r2SCAN meta-GGA predicts that trigonal Hf₄Bi₂SbAs (space group P3̄m1, #164) has an interband imaginary permittivity ε″ at 0.5 eV of 53, an interband imaginary permittivity ε″ at 0.75 eV of 42, an interband imaginary permittivity ε″ at 1 eV of 34, an interband imaginary permittivity ε″ at 1.25 eV of 27, an interband imaginary permittivity ε″ at 1.5 eV of 21 and an interband imaginary permittivity ε″ at 2 eV of 16. r2SCAN meta-GGA gives tetragonal intermetallic BaCu₄Al₂ (space group I4/mcm, #140) an interband imaginary permittivity ε″ at 0.5 eV of 91, an interband imaginary permittivity ε″ at 0.75 eV of 46, an interband imaginary permittivity ε″ at 1 eV of 25, an interband imaginary permittivity ε″ at 1.25 eV of 17, an interband imaginary permittivity ε″ at 1.5 eV of 14 and an interband imaginary permittivity ε″ at 2 eV of 11. r2SCAN meta-GGA gives cubic AuRh₂S₄ (gold rhodium sulfide) (space group Fd3̄m, #227) an interband imaginary permittivity ε″ at 3 eV of 14 and an interband imaginary permittivity ε″ at 5 eV of 7.9. r2SCAN meta-GGA gives orthorhombic intermetallic Pd₃AuSn (space group Cmcm, #63) an interband imaginary permittivity ε″ at 3 eV of 11 and an interband imaginary permittivity ε″ at 5 eV of 6.1. r2SCAN meta-GGA predicts that tetragonal intermetallic Y₂CoIn (space group P4/mmm, #123) has an interband imaginary permittivity ε″ at 3 eV of 19 and an interband imaginary permittivity ε″ at 5 eV of 7.0. r2SCAN meta-GGA gives Zr3Rh2 (space group P4/mmm) an interband imaginary permittivity ε″ at 0.5 eV of 91, an interband imaginary permittivity ε″ at 0.75 eV of 68, an interband imaginary permittivity ε″ at 1 eV of 42, an interband imaginary permittivity ε″ at 1.25 eV of 33, an interband imaginary permittivity ε″ at 1.5 eV of 25 and an interband imaginary permittivity ε″ at 2 eV of 15. r2SCAN meta-GGA gives MgAg6In (space group P4/mmm) an interband imaginary permittivity ε″ at 3 eV of 7.2 and an interband imaginary permittivity ε″ at 5 eV of 3.1. r2SCAN meta-GGA predicts that orthorhombic intermetallic Sc₃Cu₂Ga₉ (space group Immm, #71) has an interband imaginary permittivity ε″ at 0.5 eV of 74, an interband imaginary permittivity ε″ at 0.75 eV of 41, an interband imaginary permittivity ε″ at 1 eV of 40, an interband imaginary permittivity ε″ at 1.25 eV of 36, an interband imaginary permittivity ε″ at 1.5 eV of 31 and an interband imaginary permittivity ε″ at 2 eV of 34. r2SCAN meta-GGA gives tetragonal intermetallic Sc₂Cu₂Ga (space group P4/mbm, #127) an interband imaginary permittivity ε″ at 3 eV of 11 and an interband imaginary permittivity ε″ at 5 eV of 7.6. r2SCAN meta-GGA gives orthorhombic Ti₂TaB₄ (titanium tantalum boride) (space group Immm, #71) an interband imaginary permittivity ε″ at 3 eV of 16 and an interband imaginary permittivity ε″ at 5 eV of 9.3. r2SCAN meta-GGA gives monoclinic intermetallic Ca₈MgCu₂ (space group C2/m, #12) an interband imaginary permittivity ε″ at 3 eV of 2.7 and an interband imaginary permittivity ε″ at 5 eV of 2.7. r2SCAN meta-GGA predicts that Y2RhIn8 (space group P4/mmm) has an interband imaginary permittivity ε″ at 3 eV of 12 and an interband imaginary permittivity ε″ at 5 eV of 7.1. r2SCAN meta-GGA predicts that hexagonal intermetallic TiRhAl (space group P6₃/mmc, #194) has an interband imaginary permittivity ε″ at 3 eV of 12 and an interband imaginary permittivity ε″ at 5 eV of 7.0. r2SCAN meta-GGA gives tetragonal intermetallic La₂Pd₅Cu₂Ag (space group P4/mbm, #127) an interband imaginary permittivity ε″ at 3 eV of 15 and an interband imaginary permittivity ε″ at 5 eV of 8.7. r2SCAN meta-GGA predicts that tetragonal intermetallic MgGa₂Al (space group P4/mmm, #123) has an interband imaginary permittivity ε″ at 0.5 eV of 38, an interband imaginary permittivity ε″ at 0.75 eV of 32, an interband imaginary permittivity ε″ at 1 eV of 47, an interband imaginary permittivity ε″ at 1.25 eV of 51, an interband imaginary permittivity ε″ at 1.5 eV of 34 and an interband imaginary permittivity ε″ at 2 eV of 26. r2SCAN meta-GGA gives orthorhombic Y₄PdSe₃ (yttrium palladium selenide) (space group Cmmm, #65) an interband imaginary permittivity ε″ at 3 eV of 4.9 and an interband imaginary permittivity ε″ at 5 eV of 7.3. r2SCAN meta-GGA predicts that FeRh7 (space group Fm-3m) has an interband imaginary permittivity ε″ at 3 eV of 15 and an interband imaginary permittivity ε″ at 5 eV of 4.4. r2SCAN meta-GGA gives Sr2CaPd2 (space group P4/mbm) an interband imaginary permittivity ε″ at 3 eV of 6.9 and an interband imaginary permittivity ε″ at 5 eV of 2.8. r2SCAN meta-GGA gives monoclinic intermetallic AuAl (space group P2₁/m, #11) an interband imaginary permittivity ε″ at 0.5 eV of 34, an interband imaginary permittivity ε″ at 0.75 eV of 17, an interband imaginary permittivity ε″ at 1 eV of 16, an interband imaginary permittivity ε″ at 1.25 eV of 19, an interband imaginary permittivity ε″ at 1.5 eV of 24 and an interband imaginary permittivity ε″ at 2 eV of 25. r2SCAN meta-GGA gives MgTaPd4 (space group C2/m) an interband imaginary permittivity ε″ at 0.5 eV of 72, an interband imaginary permittivity ε″ at 0.75 eV of 58, an interband imaginary permittivity ε″ at 1 eV of 37, an interband imaginary permittivity ε″ at 1.25 eV of 23, an interband imaginary permittivity ε″ at 1.5 eV of 19 and an interband imaginary permittivity ε″ at 2 eV of 22. r2SCAN meta-GGA gives tetragonal intermetallic TiPd₉In₂ (space group P4/mmm, #123) an interband imaginary permittivity ε″ at 0.5 eV of 63, an interband imaginary permittivity ε″ at 0.75 eV of 52, an interband imaginary permittivity ε″ at 1 eV of 30, an interband imaginary permittivity ε″ at 1.25 eV of 39, an interband imaginary permittivity ε″ at 1.5 eV of 40 and an interband imaginary permittivity ε″ at 2 eV of 38. r²SCAN+rVV10 gives monoclinic Ag₃Po₂Cl₂ (space group C2/m, #12) an interband imaginary permittivity ε″ at 0.5 eV of 6.9, an interband imaginary permittivity ε″ at 0.75 eV of 7.1, an interband imaginary permittivity ε″ at 1 eV of 9.5, an interband imaginary permittivity ε″ at 1.25 eV of 8.0, an interband imaginary permittivity ε″ at 1.5 eV of 6.1 and an interband imaginary permittivity ε″ at 2 eV of 8.0. r2SCAN meta-GGA predicts that tetragonal intermetallic PuIn (space group P4/mmm, #123) has an interband imaginary permittivity ε″ at 0.5 eV of 85, an interband imaginary permittivity ε″ at 0.75 eV of 75, an interband imaginary permittivity ε″ at 1 eV of 44, an interband imaginary permittivity ε″ at 1.25 eV of 29, an interband imaginary permittivity ε″ at 1.5 eV of 31 and an interband imaginary permittivity ε″ at 2 eV of 22. r2SCAN meta-GGA predicts that Hf2N (space group I41/amd) has an interband imaginary permittivity ε″ at 0.5 eV of 27, an interband imaginary permittivity ε″ at 0.75 eV of 25, an interband imaginary permittivity ε″ at 1 eV of 29, an interband imaginary permittivity ε″ at 1.25 eV of 29, an interband imaginary permittivity ε″ at 1.5 eV of 24 and an interband imaginary permittivity ε″ at 2 eV of 18. r2SCAN meta-GGA gives tetragonal intermetallic Sr₂MgIr₄Sn₃ (space group P4̄m2, #115) an interband imaginary permittivity ε″ at 3 eV of 9.4 and an interband imaginary permittivity ε″ at 5 eV of 4.6. r2SCAN meta-GGA predicts that Cr2As (space group P4/nmm) has an interband imaginary permittivity ε″ at 3 eV of 13 and an interband imaginary permittivity ε″ at 5 eV of 10. r²SCAN+rVV10 predicts that tetragonal BaGaSbF (space group P4/nmm, #129) has an interband imaginary permittivity ε″ at 3 eV of 6.3 and an interband imaginary permittivity ε″ at 5 eV of 8.6. r2SCAN meta-GGA predicts that Ti2RhGa (space group P4/mmm) has an interband imaginary permittivity ε″ at 3 eV of 13 and an interband imaginary permittivity ε″ at 5 eV of 11. r2SCAN meta-GGA predicts that orthorhombic CaAg₄Si₂ (calcium silver silicide) (space group Cmmm, #65) has an interband imaginary permittivity ε″ at 3 eV of 7.9 and an interband imaginary permittivity ε″ at 5 eV of 6.4. r2SCAN meta-GGA predicts that orthorhombic NiGe has an interband imaginary permittivity ε″ at 3 eV of 14 and an interband imaginary permittivity ε″ at 5 eV of 13. r2SCAN meta-GGA predicts that hexagonal intermetallic Ta₂NiGa₃ (space group P6₃/mmc, #194) has an interband imaginary permittivity ε″ at 3 eV of 16 and an interband imaginary permittivity ε″ at 5 eV of 12. r2SCAN meta-GGA predicts that orthorhombic intermetallic FeNi₂Au (space group Pmmm, #47) has an interband imaginary permittivity ε″ at 3 eV of 11 and an interband imaginary permittivity ε″ at 5 eV of 5.6.